Computed values

We ran r²SCAN+SOC on hexagonal Ca6AuSb2(10-10) (space group P-62m, No. 189) (film thickness 7.1 Å) and found that its E_vac − E_F is 2.88 eV.
When the (100) surface of CaFeO2Cl (space group C2/m) (4.7 Å film) is calculated with PBEsol (remark: not the ground state), the E_vac − E_F is 4.94 eV.
When orthorhombic iridium monoboride(100) (space group Cmcm, No. 63) (film thickness 10.1 Å) is calculated with PBEsol, the E_vac − E_F is 5.07 eV.
When the (110) surface of Ba3SrCa2 (space group P4/mmm) (9.9 Å film) is calculated with PBEsol (remark: doubtful: the cells may differ in a second way, such as a distortion that only some of them made, so their differences needn't come from the stated change), the E_vac − E_F is 2.55 eV.
We ran HISS on the (10-10) surface of Y3CuAl3Si2 (space group P-62m) (5.9 Å film) (remark: doubtful) and found that its E_vac − E_F is 3.08 eV.
When a (101)-oriented slab of Au2In (thickness ~9 Å, Sn replacing the outermost In atoms) is calculated with HSE06, the E_vac − E_F is 4.63 eV.
We ran HISS on the (001) surface of SrIr4Ga2Ge4 (space group I-42m) (4.5 Å film) and found that its E_vac − E_F is 4.99 eV.
We ran PBEsol on tetragonal Nb5Mo4(110) (space group I4/mmm, No. 139) (film thickness 13.6 Å) and found that its E_vac − E_F is 4.56 eV.
We ran r²SCAN on orthorhombic Ag3GaAl2(010) (space group Pmmn, No. 59) (film thickness 13.1 Å) and found that its E_vac − E_F is 4.13 eV.
When tetragonal Co4NiIn5(110) (space group P4/mmm, No. 123) (film thickness 8.7 Å) is calculated with PBEsol, the E_vac − E_F is 4.62 eV.
When the (11-20) surface of Co3Cu (space group R-3m) (7.4 Å film) is calculated with PBEsol, the E_vac − E_F is 4.46 eV.
When monoclinic Mo2As3(100) (space group P2_1/m, No. 11) (film thickness 12.0 Å) is calculated with LDA, the E_vac − E_F is 5.18 eV.
We ran r²SCAN on the (001) surface of Mg4YPt2 (space group P42/mnm) (6.7 Å film) and found that its E_vac − E_F is 3.70 eV.
When cubic IrIn2(110) (space group Fm-3m, No. 225) (film thickness 6.7 Å) is calculated with v2-sregTM, the E_vac − E_F is 4.42 eV.
When tetragonal TiRu4Ge3(100) (space group I4/mmm, No. 139) (film thickness 4.2 Å) is calculated with r²SCAN+SOC, the E_vac − E_F is 4.72 eV.
We ran HSE06 on the (100) surface of La4Ag2O (space group I4/mmm) (12.4 Å film) and found that its E_vac − E_F is 2.52 eV.
When rhombohedral Ta4Mo3(11-20) (space group R3m, No. 160) (film thickness 9.1 Å) is calculated with r²SCAN, the E_vac − E_F is 4.68 eV.
We ran LDA on hexagonal ordered Ba0.75Ca0.25(11-20) (space group P-6m2, No. 187) (film thickness 4.2 Å) (remark: doubtful: a label or description may not fit the structure that was computed) and found that its E_vac − E_F is 2.54 eV.
We ran r²SCAN+SOC on tetragonal BaNiAuP(101) (space group P4/nmm, No. 129) (film thickness 7.3 Å) and found that its E_vac − E_F is 3.67 eV.
When the (10-10) surface of Pd3Au3Ga2 (space group P-62m) (12.2 Å film) is calculated with r²SCAN, the E_vac − E_F is 4.82 eV.
We ran HSE06 on trigonal NiAuAgIn2(11-20) (space group P3m1, No. 156) (film thickness 6.6 Å) and found that its E_vac − E_F is 4.37 eV.
We ran HSE06 on the (110) surface of Co2CuAl3 (space group P4/mmm) (10.0 Å film) (remark: doubtful) and found that its E_vac − E_F is 4.82 eV.
We ran HSE06 on a (11-20) film of Pt2Ag (about 12 Å thick ({110} on the underlying cubic axes), with Cu for the outermost Ag) and found that its E_vac − E_F is 5.04 eV.
We ran PBEsol on a (110) film of La2Sc (about 10 Å thick, with Ag for the outermost La) and found that its E_vac − E_F is 3.57 eV.